Computed values

infinite-layer SrCuO$_{2}$, fluorine-for-oxygen substitution (FO), 1 in every 16 substituted; r2SCAN; substitution energy -1.7 eV
kesterite Ag$_{2}$ZnGeSe$_{4}$, boron-for-germanium substitution (BGe), 1 in every 5 substituted; MACE-MPA-0 (machine-learned potential); substitution energy 1.0 eV
Pt4NiCu11 [Fmmm], neutral Pt-on-Cu antisite (site 5 of 5), 32-atom cell, from the pure elements; SevenNet-0 (machine-learned potential); formation energy -0.3 eV
RuIr$_{3}$ [P4/mmm], gold-for-iridium substitution (AuIr) (next to 8 Ir and 4 Ru), 1 in every 24 substituted; PBEsol; substitution energy 1.3 eV
Mo$_{4}$As$_{3}$P [Pm]; r2SCAN; formation energy -0.3 eV/atom
NbSn5 [Pmma]; HSE12s; density of states within about 0.4 eV of the Fermi level 0.387 states/eV per atom
TiV$_{2}$Se$_{6}$ [C2/m], 2D form, layer count 1; HSE06+D3(BJ) (remark: doubtful: it includes the strain energy of another functional's geometry); formation energy -0.8 eV/atom
Pd$_{5}$Cu$_{2}$Sb [Fmmm], neutral antimony antisite on the palladium site (SbPd) (site 2 of 3), vs. pure elements, 32 atoms/cell; PBEsol; formation energy 0.2 eV
Mo3Ag [Cmmm], (010) surface, 6.5 Å film; r2SCAN; mean distance to the nearest neighbour 2.656 Å; distance between the film's outermost nuclei 4.568 Å; shortest distance between two atoms 2.597 Å
indium phosphide [P4$_{2}$/mnm], (001) slab, 10.4 Å thick film; PET-MAD-S 1.6 (machine-learned potential); surface energy 0.7 J/m2; vs experiment: InP (F-43m): surface energy 0.86 J/m² ((110) face, fracture surface energy)
wurtzite ZnSe [P63mc], Mo substituting for Zn, 1 in 18; PBEsol (remark: doubtful: a missing or small moment may come from starting with too little spin, or none); computed widest gap near the Fermi level 1.319 eV; computed gap between filled and empty levels 0.000 eV; vs experiment: undoped ZnSe (wurtzite, P63mc): band gap 2.8 eV (0 K, direct)
MgZn$_{2}$WO$_{6}$ [R3], copper-for-zinc substitution (CuZn) (3-fold site), 1 in every 8 substituted; r2SCAN+D3(BJ); net spin moment of the cell 1 μB; largest spin moment on one atom 0.658 μB